At the MS-B86bl level, a chromium substitutional on vanadium in AlB2-type vanadium diboride (space group P6/mmm) (1 in every 8 substituted) shows a density of states within about 0.4 eV of the Fermi level of 0.384 states/eV per atom.
At the HISS level, the (001) surface of Cs2MnSnTe4 (space group Fddd) (19.0 Å film) shows a largest spin moment on one atom of 4.599 μB.
According to r²SCAN, a gallium substitutional on mercury (site 2 of 2) in Cd4Hg2Se5Te (space group P3m1) (1 in every 6 substituted) (remark: doubtful: the moment doesn't fit the electron count, so bands are partly filled on this k-mesh) has a net spin moment of the cell of 0.556 μB and a largest spin moment on one atom of 0.047 μB.
At the r²SCAN level, the (110) surface plane of Ta5WRu4 (space group P4/mmm) (9.0 Å thick film) shows a work function of 4.6 eV.
According to r2SCAN+rVV10+SOC, La8FeGa2 (space group P-1) has a density of states within about 0.4 eV of the Fermi level of 0.906 states/eV per atom.
According to HSE12s, an aluminum substitutional on indium (site 3 of 3) in Sc3In5 (space group Cmmm) (1 in every 20 substituted) has a density of states within about 0.4 eV of the Fermi level of 0.473 states/eV per atom.
At the SevenNet-0 (machine-learned potential) level, a neutral Li interstitial in Sr2YAsO6 (space group R-3) (30-atom cell, from the pure elements) shows a formation energy of 1.2 eV.
According to PBEsol, Au6Ag5Ge (space group C2/m) (remark: without LO-TO splitting) has a highest zone-center phonon of 166 cm-1.
According to HSE06, Sc3Ru2Ir (space group P4/mmm) has a computed band gap of 0.0 eV.
According to N12, ScPd4Au5 (space group P-1) has a density of states within about 0.2 eV of the Fermi level of 0.318 states/eV per atom.
At the r²SCAN level, the (101) surface plane of Zr3Fe2Cu (space group P4/mmm) (8.9 Å thick film) shows a work function of 3.7 eV.
At the PBEsol level, O substituting for C (next to 5 Nb and 1 Ti) in TiNb2WC2 (space group Pm) (1 in 8) shows a density of states within about 0.4 eV of the Fermi level of 0.448 states/eV per atom.
According to HSE12, the (100) surface plane of Pt6Ni5Al (space group C2/m) (6.5 Å thick film) has a computed band gap of 0.0 eV.
At the r2SCAN+D3(BJ) level, a sheet of Hf2S3Te (space group Pm) (2 layers) shows a cleavage energy of 0.3 J/m2.
According to HSE12s, RbKCaH4 (space group I4mm) has an electron effective mass of 0.78 m_e.
According to LDA, a chlorine substitutional on selenium in a sheet of PtTa2S4Se2 (1 in every 10 substituted) has a density of states within about 0.4 eV of the Fermi level of 0.150 states/eV per atom.
At the BEEF-vdW level, the (110) surface of Pd7SnP2 (space group Fmmm) (7.9 Å film) shows a work function of 4.9 eV.
According to r2SCAN+rVV10, an antimony substitutional on tellurium (site 4 of 4) in Pb4SnSTe4 (space group Cm) (1 in every 12 substituted) has a substitution energy of 1.2 eV.
At the PBEsol level, the (100) surface plane of RbLi2F3 (space group I4/mmm) (3.9 Å thick film) shows a surface energy of 0.4 J/m2.
According to HSE12, Sn substituting for Mo in Mo2GaC MAX phase (space group P63/mmc) (1 in 16) has a density of states within about 0.4 eV of the Fermi level of 0.400 states/eV per atom.
At the PBEsol level, the (110) surface plane of UCo (space group I2_13) (4.4 Å thick film) shows a mean distance to the nearest neighbour of 2.534 Å, a distance between the film's outermost nuclei of 2.526 Å and a shortest distance between two atoms of 2.519 Å.
According to PBEsol, a lithium substitutional on gallium in Sc2ZnGa (space group P4/mmm) (1 in every 8 substituted) has a substitution energy of 1.4 eV.
According to HSE06, a chlorine substitutional on sulfur in ordered InTe0.4Se0.4S0.2 (space group R3m) (1 in every 4 substituted) (remark: doubtful) has a substitution energy of -0.4 eV.
At the r2SCAN+rVV10+SOC level, the (001) surface plane of InSn2 (space group I4/mmm) (14.7 Å thick film) (remark: doubtful) shows a density of states within about 0.2 eV of the Fermi level of 0.567 states/eV per atom.